1. Ga₂AlIn₅N₈ in Cm, monoclinic: GGA-PBEsol formation energy -0.3 eV per atom
2. AgCa₃Sr in Pm-3m, cubic: GGA-PBEsol calculated band gap 0.0 eV